DFT results

GaInPSb (P222_1) by PET-MAD-S 1.6 (machine-learned potential) → heat of formation -0.25 eV atom⁻¹
Co2Lu2Y2Mg3 (C2/m), C2/m-ordered, unlike-pair fraction 42% by GGA-PBEsol → heat of formation -0.15 eV atom⁻¹